MACE-MPA-0 (machine-learned potential) run on tetragonal AcZn2PN4 in No. 121, neutral zinc vacancy, 32-atom cell, chemical potentials of the pure elements finished: formation energy = 1.8 eV
PBEsol run on orthorhombic HfGeO4 in No. 18, neutral hafnium vacancy, 24-atom cell, chemical potentials of the pure elements finished: formation energy = 17.1 eV
HSE06 run on tetragonal Ca2Zn3Ga4Al in No. 115, neutral zinc self-interstitial, 30-atom cell, chemical potentials of the pure elements (remark: doubtful: it includes the strain energy of another functional's geometry) finished: formation energy = 1.9 eV
HSE06 run on Pb3CdSn3Te7 in P1, neutral Te-on-Pb antisite (site 2 of 3), 28-atom cell, from the pure elements (remark: doubtful: it includes the strain energy of another functional's geometry) finished: formation energy = 1.5 eV
PET-OMat-S (machine-learned potential) run on rhombohedral Rb2O in No. 166, neutral rubidium vacancy (site 2 of 2), 24-atom supercell, Rb-rich conditions finished: formation energy = 1.7 eV
vdW-DF-cx run on BaSrMg4 in F-43m, neutral Sr vacancy, 24-atom cell, from the pure elements (remark: doubtful: it includes the strain energy of another functional's geometry) finished: formation energy = 2.3 eV
r2SCAN run on trigonal Ca2NiC2 in No. 164, neutral carbon vacancy, 30-atom cell, chemical potentials of the pure elements (remark: doubtful) finished: formation energy = 1.8 eV
PET-MAD-S 1.6+D3(BJ) (machine-learned potential) run on orthorhombic Sn2SSe3 in No. 31, neutral selenium on the sulfur site, 24-atom cell, chemical potentials of the pure elements finished: formation energy = 0.2 eV
MACE-MPA-0 (machine-learned potential) run on tetragonal CaNiSb2 in No. 129, neutral antimony vacancy (4-fold site), 32-atom cell, chemical potentials of the pure elements finished: formation energy = 2.0 eV
SevenNet-0 (machine-learned potential) run on Pb7S2Se2Te3 in C2/m, neutral Te vacancy (site 2 of 2), 42-atom cell, from the pure elements finished: formation energy = 1.1 eV
rev-vdW-DF2 run on orthorhombic Pd4Cu5 in No. 71, neutral copper vacancy (next to 8 Cu and 4 Pd), 27-atom supercell, Cu-rich conditions (remark: doubtful: it includes the strain energy of another functional's geometry) finished: formation energy = 1.2 eV
rMS-RPBEl run on monoclinic Ga3B5N4As4 in No. 8, neutral nitrogen vacancy (site 1 of 4), 32-atom cell, chemical potentials of the pure elements (remark: doubtful: it includes the strain energy of another functional's geometry) finished: formation energy = 1.5 eV
r2SCAN-L run on triclinic Ga6Al2N5As3 in No. 1, neutral hydrogen interstitial, 32-atom cell, chemical potentials of the pure elements (remark: doubtful: it includes the strain energy of another functional's geometry) finished: formation energy = 0.6 eV
HSE06 run on triclinic Na4CoO4 in No. 2, neutral sodium vacancy (site 3 of 4), 36-atom cell, chemical potentials of the pure elements (remark: not the ground state; doubtful: it includes the strain energy of another functional's geometry) finished: formation energy = 3.9 eV
r2SCAN run on tetragonal WRuNi2 in No. 123, neutral tungsten vacancy, 32-atom cell, chemical potentials of the pure elements finished: formation energy = 1.4 eV
r2SCAN run on hexagonal Ta4B3Sn in No. 194, neutral boron vacancy (site 2 of 2), 48-atom cell, chemical potentials of the pure elements finished: formation energy = 2.4 eV
optB88-vdW run on monoclinic Mg2Ga3AlO8 in No. 12, neutral oxygen vacancy (next to 1 Al, 2 Ga and 1 Mg), 28-atom cell, chemical potentials of the pure elements (remark: doubtful: it includes the strain energy of another functional's geometry) finished: formation energy = 5.4 eV
HSE06 run on tetragonal La8Ge5Sb in No. 82, neutral lanthanum self-interstitial, 28-atom cell, chemical potentials of the pure elements (remark: doubtful: it includes the strain energy of another functional's geometry) finished: formation energy = 2.1 eV
vdW-DF-cx run on tetragonal Ru5CoAl6 in No. 123, neutral nitrogen interstitial, 24-atom cell, chemical potentials of the pure elements (remark: doubtful: it includes the strain energy of another functional's geometry) finished: formation energy = 0.1 eV
r2SCAN run on tetragonal YCuIn5 in No. 123, neutral copper on the indium site (12-fold site), 28-atom cell, chemical potentials of the pure elements (remark: doubtful) finished: formation energy = 0.6 eV
MS0 run on trigonal Sr3Fe2GaO9 in No. 164, neutral strontium vacancy (site 1 of 2), 45-atom cell, chemical potentials of the pure elements (remark: doubtful: it includes the strain energy of another functional's geometry) finished: formation energy = 7.9 eV
rVV10 run on orthorhombic AlPS2Se2 in No. 16, neutral sulfur on the selenium site, 24-atom cell, chemical potentials of the pure elements finished: formation energy = -0.5 eV
LDA run on tetragonal TiRh4Al3 in No. 123, neutral titanium on the aluminum site (site 2 of 3), 32-atom cell, chemical potentials of the pure elements (remark: doubtful: it includes the strain energy of another functional's geometry) finished: formation energy = 0.8 eV
LDA run on tetragonal V2FeNiSn2 in No. 122, neutral tin vacancy, 24-atom cell, chemical potentials of the pure elements (remark: doubtful: it includes the strain energy of another functional's geometry) finished: formation energy = 5.0 eV